Simulation summary

Within r²SCAN, the Zn-Ga-Al compound ZnGa6Al12 (R-3, no. 148) is found to have a dNN(Ga–Ga) of 2.65 Å, a Ga–Al nearest-neighbor distance of 2.66 Å and a Zn–Al nearest-neighbor distance of 2.68 Å.
ScRu4Ge3 (I4/mmm) was studied in r²SCAN, where its Ru–Ge nearest-neighbor distance equals 2.56 Å and its Sc–Ru nearest-neighbor distance equals 2.69 Å.
the Sc-Ru-Zn compound ScRuZn (Imma, no. 74) was studied in r²SCAN, where its ε2^inter(0.5 eV) equals 61, its ε2^inter(0.75 eV) equals 42, its ε2^inter(1 eV) equals 34, its ε2^inter(1.25 eV) equals 33, its ε2^inter(1.5 eV) equals 32 and its ε2^inter(2 eV) equals 21.
Within r²SCAN, the 119Sn Mössbauer spectrum of IrPtSn2 (P-3m1) is found to have a Sn isomer shift relative to CaSnO3 or SnO2 of 1.66 mm/s, a quadrupole splitting (QS) at the Sn site of -0.56 mm/s, a principal EFG component Vzz at the Sn site of 6.80 ×10²¹ V/m² and a Sn-site field-gradient asymmetry parameter of 0.00.
Within r2SCAN+rVV10, AgF2 (argentic fluoride) (Immm, no. 71) is found to have an average spin moment per Ag atom including induced moments of 1 Bohr magnetons.
Sc2Ir5P2 (scandium iridium phosphide) (P4/mmm, no. 123) was studied in r²SCAN, where its DOS at the Fermi level (SOC included) equals 0.36 per eV per atom and its spin-orbit-corrected cohesive energy E_coh equals 6.15 eV per atom.
Within r2SCAN shifted to the HSE06 gap, Ba3Al3N5 (P-1) is found to have a direct-transition absorption onset at α = 1 × 10⁴ cm⁻¹ of 2.96 eV, a calculated onset energy in excess of the band gap Eg of 0.16 eV, a direct-transition absorption onset at α = 10 × 10⁴ cm⁻¹ of 3.74 eV, an optical absorption coefficient for vertical transitions at a wavelength of 589 nm of 0.00 per μm and a η_max of an ideal 0.5 μm thick solar cell (direct transitions only) of 4.3 %.
La2Ag2SnSi (lanthanum silver tin silicide) (P3m1, no. 156) was studied in r²SCAN, where its ε2^inter(3 eV) equals 11 and its ε2^inter(5 eV) equals 9.1.
Ti2Co3Ge2 (titanium cobalt germanide) (R3m, no. 160) was studied in r²SCAN, where its atomic volume equals 13.1 A^3/atom.
Rb2SrZn3F12 (R-3m) was studied in r²SCAN, where its Zn–F nearest-neighbor distance equals 1.88 Å, its Sr–F nearest-neighbor distance equals 2.52 Å and its Rb–F nearest-neighbor distance equals 2.74 Å.
CsPb2VBr8 (P-1) was studied in r2SCAN+U+rVV10 shifted to the HSE06 gap, where its RI (λ = 589 nm, close to the ac-plane normal) equals 2.09, its index of refraction at 589 nm for light polarized 11° from the c-axis equals 2.13 and its refractive index n for 589 nm light polarised nearly normal to the b–c plane equals 2.20.
Within r²SCAN, GdNi5 (P6/mmm) is found to have a bulk elastic modulus of 163 GPa.
the Y-Pt-Ga compound YPt4Ga2 (P4_2/mnm, no. 136) was studied in r²SCAN, where its optical dielectric constant (real part, 633 nm) equals -0.97 and its imaginary part of the dielectric function at 633 nm equals 26.
Within r²SCAN, the Y-Mg-Au compound YMg5Au2 (Immm, no. 71) is found to have an optical reflectivity R at 450 nm of 67 %, an optical reflectivity R at 550 nm of 70 %, an optical reflectivity R at 633 nm of 72 % and an optical reflectivity R at 650 nm of 72 %.
BiMg2MnO6 (bismuth magnesium manganese oxide) (R3, no. 146) was studied in r2SCAN+U shifted to the HSE06 gap, where its refractive index in the long-wavelength limit equals 2.52, its high-frequency dielectric constant ε∞ equals 6.34, its refractive index at a wavelength of 589 nm equals 2.94, its birefringence Δn at long wavelengths equals 0.002, its birefringence Δn at 589 nm equals 0.086 and its direct-transition absorption onset at α = 1 × 10⁴ cm⁻¹ equals 2.27 eV.
Na2Cr2TaSe6 (C2/m) was studied in r²SCAN, where its a-axis electron effective mass equals 0.71 mₑ, its electron effective mass along [010] equals 3.8 mₑ and its effective electron mass along c* equals 9.4 mₑ.